r²SCAN run on AlCoMnRu in F-43m finished: B0 = 181 GPa
r²SCAN run on FeRh2Se4 in Cm finished: distance between the nearest iron and selenium atoms = 2.42 Å, distance between the nearest rhodium and selenium atoms = 2.45 Å
r²SCAN run on Co2InZr in P63/mmc finished: highest spin moment in any atom-centred sphere = 1.44 μB, stabilization energy of the best altermagnetic state over the best competing magnetic state = -114 meV per magnetic atom
r²SCAN+rVV10 run on C4H12Cl4FeP in P63mc finished: B0 = 9 GPa
r²SCAN run on Rh4RuTi5 in P4/mmm finished: 400–700 nm absorption cross section per volume of a sphere in water in the small-particle limit = 9.2 μm²/μm³, 700–1350 nm absorption cross section per volume of a sphere in water in the small-particle limit = 7.2 μm²/μm³
HSE run on C2O6PbRb in C2/c finished: calculated E_gap = 0.00 eV
HSE run on Nb2Ni3S8 in Pbam finished: calculated direct band gap = 1.05 eV, calculated band gap with SOC = 0.83 eV
r²SCAN run on Pt4RhW in Pmmm finished: magnitude of the spin contribution to the rhodium magnetic moment in the presence of SOC = 0.74 μB, total ms (with SOC) = 1.12 μB per formula unit